* Ba$_2$CuGaS$_4$ (No. 11): r2SCAN formation energy relative to the convex hull 7 meV per atom, E$_{coh}$ 4.41 eV atom⁻¹, mass density 4.57 g/cm3
* FeOF (iron oxyfluoride) (No. 31): r²SCAN+U formation energy relative to the convex hull 7 meV per atom, mass density 4.55 g/cm3 [lab value: FeOF (rutile, P42/mnm): density 4.58 g/cm³ (X-ray density, X-ray cell)]
* fluorite cadmium fluoride: r2SCAN formation energy relative to the convex hull 0.0 meV per atom, E$_{coh}$ 3.44 eV atom⁻¹, mass density 6.39 g/cm3 [lab value: cohesive energy 3.32 eV per atom (heats of formation), density 6.33 g/cm³ (298 K)]
* BaMn$_3$(PO$_4$)$_3$ (No. 74): r²SCAN+U formation energy relative to the convex hull 0.0 meV per atom, mass density 3.98 g/cm3
* Cs$_7$Cd$_3$Br$_{13}$ (No. 140): r²SCAN+rVV10 formation energy relative to the convex hull 9 meV per atom, E$_{coh}$ 2.93 eV atom⁻¹, mass density 4.34 g/cm3
* CaCr(PO$_4$)$_2$ (No. 12): r²SCAN+U formation energy relative to the convex hull 13 meV per atom, mass density 3.34 g/cm3
* BaZn$_3$V$_2$O$_8$(OH)$_2$ (No. 166): r2SCAN formation energy relative to the convex hull 0.0 meV per atom, E$_{coh}$ 4.90 eV atom⁻¹, mass density 4.65 g/cm3
* CuIn$_3$P$_2$S$_2$ (No. 115): r2SCAN formation energy relative to the convex hull 15 meV per atom, E$_{coh}$ 3.47 eV atom⁻¹, mass density 4.73 g/cm3